formula & symmetry & case & measured & method & remark & result \\
\hline
ordered K0.5Na0.5Cl & P-3m1 & - & - & GW (G₀W₀@PBE) & - & calculated direct gap Eg,dir 7.810 eV \\
HfCrAl & Pm & - & - & DFT (PBE) & - & heat of formation -0.25 eV per atom \\
NiPt & P2 & - & NiPt (disordered, Fm-3m): saturation moment per atom 0.25 μB (disordered, vibrating sample magnetometer) & LDA (VWN) & - & net magnetic moment μ 0.47 μB/atom \\
Co2PtPd2Ni3 & Pmm2 & +4.5% shear strain between [001] and [100] & - & DFT (PBEsol) & - & DOS within ~0.2 eV of EF 1.433 states/eV per atom; spin polarisation of the electronic states near the Fermi level -73.63 %; maximum local spin moment 1.871 μ_B; ΔE vs. the undeformed cell 9.891 meV per atom; τ_shear 5.750 GPa \\
GeSiO4 & Cmmm & -2% uniaxial strain along [001] & - & DFT (PBEsol) & - & mean atomic volume 8.6 Å^3/atom \\
niobium mononitride & I41md & biaxially strained by -2.25% in the (001) plane & - & DFT (r2SCAN) & without LO-TO splitting & maximum zone-center phonon frequency (no LO-TO splitting) 599 cm^-1 \\
Ba4Te3Se & Pm-3m & - & - & DFT (PBEsol) & - & mean atomic volume 40.4 Å^3/atom \\
tungsten diphosphide & C2/m & biaxially strained by -0.5% in the (001) plane & - & DFT (PBE) & - & largest P–ligand distance in the first coordination shell 2.776 Å; strain along the (001) plane normal 0.324 % \\